DFT results

YScSi$_3$Ge$_3$ [C2/m, No. 12] by PET-OMat-S (machine-learned potential) → ΔH$_f$ -0.4 eV/atom
TaW$_2$Mo$_4$ intermetallic [I4mm, No. 107], (110) surface, 11.1 Å film by DFT (r2SCAN) → surface energy 3.2 J m⁻²
Ti2VO6 [P42/mnm] by PBEsol+DMFT → largest persistent d-electron local moment in the paramagnet 0.936 Bohr magnetons, largest instantaneous d-shell magnetic moment 1.534 Bohr magnetons
WPd$_4$Au intermetallic [Pmmm, No. 47], (110) surface, 6.8 Å film by hybrid DFT (HSE06) (remark: doubtful: it includes the strain energy of another functional's geometry) → surface energy 1.6 J m⁻²
RhBi$_4$ intermetallic [P4/nbm, No. 125] by hybrid DFT (HSE06) → calculated band gap 0.0 eV [measured: RhBi4 (hexagonal): band gap 0 eV (a metal, no gap)]
Sc2InN3 [C2/c], neutral Sc vacancy (site 1 of 2), 36-atom cell by TM (remark: doubtful: the moment doesn't fit the electron count, so bands are partly filled on this k-mesh) → net μ$_{spin}$ per cell 2.372 Bohr magnetons, highest spin moment of any atom 0.232 Bohr magnetons
Ba$_4$Au$_3$Al intermetallic [Pmm2, No. 25], V$_{Al}^{×}$, 32-atom cell by DFT (r2SCAN) → D(E) averaged from about 0.4 eV below to about 0.4 eV above E$_F$ 0.786 states/eV per atom
BaTaRhO$_6$ (barium tantalum rhodium oxide) [P312, No. 149], (11$\bar{2}$0) surface, 10.5 Å film by hybrid DFT (HSE06) → ionization potential 7.1 eV